First-principles data

L12 Al3V / r2SCAN / formation energy: -0.21 eV/atom [measured: Al3V (ξ, I4/mmm): formation enthalpy -110 kJ/mol]
Ba3H5I (#63) / r2SCAN / formation energy: -0.91 eV/atom
HgAg2GeTeSe3 (#8) / r²SCAN+rVV10 / formation energy: -0.18 eV/atom
Nb4Hf4CsSi8Sb4Te4 (#65) / r²SCAN+rVV10 / formation energy: -0.69 eV/atom
Li2BaTiSe4 (I-42m) / r²SCAN+rVV10 / formation energy: -1.61 eV/atom
rock-salt BiY (#225) / r2SCAN / formation energy: -1.13 eV/atom [measured: formation enthalpy -44 kcal/mol, or -0.954 eV/atom (NaCl type)]
Bi2Sn4Pt2Ir3 (#164) / r2SCAN / formation energy: -0.31 eV/atom
Co11Zr3B4 (#191) / r2SCAN / formation energy: -0.31 eV/atom
VNi2Sb (#63) / r2SCAN / formation energy: -0.10 eV/atom
Cu2HfSi2 (#129) / r2SCAN / formation energy: -0.37 eV/atom
Sc2Te3 (R-3) / r²SCAN+rVV10 / formation energy: -1.44 eV/atom
Ga36AsN35 (#156) / r2SCAN / formation energy: -0.61 eV/atom
Hf3CoTe6 (#148) / r2SCAN / formation energy: -0.80 eV/atom
Ba2AgO3 (Immm) / r²SCAN+rVV10 / formation energy: -2.11 eV/atom
MgV2Si4O11HF (#1) / r²SCAN+U / formation energy: -2.85 eV/atom
ThN2 (#12) / r2SCAN / formation energy: -1.39 eV/atom
Rh3SbTe2 (#194) / r²SCAN+rVV10 / formation energy: -0.41 eV/atom
Ti2MgO4 (#88) / r²SCAN+U / formation energy: -3.13 eV/atom
ordered Hg0.625Zn0.375S (#119) / r2SCAN / formation energy: -0.48 eV/atom
TlAl7P8S32 (P-4) / HSE06+D3 / formation energy: -0.61 eV/atom
In2Hf2N (#164) / r2SCAN / formation energy: -0.80 eV/atom
Ta5HgBi2 (P4/mmm) / r2SCAN / formation energy: 0.02 eV/atom
Ba27O26Te (#225) / PBE0 / formation energy: -2.51 eV/atom
Sn5O6 (#2) / r2SCAN / formation energy: -1.48 eV/atom
Mo8TcS15 (P3m1) / r²SCAN+rVV10 / formation energy: -0.81 eV/atom
Cs2Rb6K6Si4Te3F24 (R-3m) / r2SCAN / formation energy: -2.97 eV/atom
Al48MgThSi10 (#83) / r2SCAN / formation energy: 0.12 eV/atom
CoAl2VO6 (R3) / r2SCAN / formation energy: -2.63 eV/atom
Be4CsAs3 (#123) / r²SCAN+rVV10 / formation energy: -0.37 eV/atom
WTa2S6 (#193) / r2SCAN / formation energy: -1.08 eV/atom
Mo2WC3 (#123) / r2SCAN / formation energy: 0.71 eV/atom
Pt4Ge (Cmmm) / r2SCAN / formation energy: -0.24 eV/atom